DFT results

Q: What does DFT (LDA) give for a Pb_As center (4-fold site) in tetragonal Ca2TiRh4As3 [P-4m2, No. 115] (substituted fraction x = 1/9)?
A: The density of states within about 0.4 eV of the Fermi energy is 0.655 states/eV per atom.

Task: estimate the vdW-DF2 result for tetragonal Ba2Pd3AuSn4 [P-4m2, No. 115].
Answer: density of states within about 0.4 eV of the Fermi energy 0.551 states/eV per atom

Q: What does HISS give for Sc2Mn2CSi2 [I4/mmm]?
A: The density of states within about 0.4 eV of the Fermi energy is 0.323 states/eV per atom, the spin polarisation in the vicinity of the Fermi level is 63.29 % and the maximum local spin moment is 1.816 Bohr magnetons.

Task: estimate the DFT-r2SCAN result for a neutral C_N center (site 2 of 3) in monoclinic Zr8C3N4 [C2/m, No. 12] (30-atom supercell).
Answer: density of states within about 0.4 eV of the Fermi energy 0.241 states/eV per atom

Q: What does DFT-r2SCAN give for a Ga_Al center (site 1 of 6) in trigonal Ni3CuAl6 [P3m1, No. 156] (with 16.7% gallium)?
A: The density of states within about 0.4 eV of the Fermi energy is 0.213 states/eV per atom.

Q: What does DFT-PBEsol give for In substituting for Ga in HfTaGaC [P-3m1] (1 in 8)?
A: The density of states within about 0.4 eV of the Fermi energy is 0.312 states/eV per atom.

Q: What does OFR2 give for a neutral Mg_Rh center (site 1 of 2) in tetragonal MgRh2Ni [I-4m2, No. 119] (32-atom supercell)?
A: The density of states within about 0.4 eV of the Fermi energy is 0.969 states/eV per atom.

Q: What does DFT-r2SCAN give for a neutral Rh vacancy (next to 2 Pd, 8 Rh and 2 Ru) in RuRh6Pd [P4/mmm] (32-atom cell)?
A: The density of states within about 0.4 eV of the Fermi energy is 1.231 states/eV per atom.

Q: What does BEEF-vdW give for an Au_Pt center in monoclinic PtAg2Cu3 [Cm, No. 8] (substituted fraction x = 1/9)?
A: The density of states within about 0.4 eV of the Fermi energy is 0.322 states/eV per atom.

Task: estimate the DFT-r2SCAN result for a neutral v_Cu center (next to 3 Al and 9 Cu) in trigonal Ag3Cu2Al3 [P3m1, No. 156] (32-atom supercell).
Answer: density of states within about 0.4 eV of the Fermi energy 0.284 states/eV per atom

Task: estimate the AM05 result for trigonal Ba6GaSb2 [P31m, No. 157].
Answer: density of states within about 0.4 eV of the Fermi energy 1.032 states/eV per atom

Q: What does DFT-r2SCAN give for an As_Ge center (4-fold site) in tetragonal BaIrGe3 [I4mm, No. 107] (substituted fraction x = 1/15)?
A: The density of states within about 0.4 eV of the Fermi energy is 0.352 states/eV per atom.

Task: estimate the DFT-r2SCAN result for a neutral v_P center in hexagonal Hf4GePN2 [P-6m2, No. 187] (32-atom supercell).
Answer: density of states within about 0.4 eV of the Fermi energy 0.383 states/eV per atom

Q: What does DFT-r2SCAN give for orthorhombic Ca2Ir2Ga [Immm, No. 71]?
A: The density of states within about 0.4 eV of the Fermi energy is 0.455 states/eV per atom.

Task: estimate the PBEsol+SOC result for cubic GdV4Mn3O12 [Im-3, No. 204] (remark: doubtful).
Answer: density of states within about 0.4 eV of the Fermi energy 0.649 states/eV per atom, maximum local spin moment 6.602 Bohr magnetons and maximum absolute m_orb over all atomic sites 0.097 Bohr magnetons

Task: estimate the DFT (LDA) result for Sn substituting for Al (next to 12 Al) in NiAl7 [Fm-3m] (1 in 28).
Answer: density of states within about 0.4 eV of the Fermi energy 0.422 states/eV per atom